First-principles data

compound & symmetry & functional & computed band gap [eV] & lab value \\
\hline
Ba2CuNiO4 & C2/m, monoclinic & evGW0@r²SCAN & 2.2 & - \\
chalcopyrite silver aluminium diselenide & - & hybrid DFT (HSE06) & 2.3 & band gap 2.55 eV (chalcopyrite) \\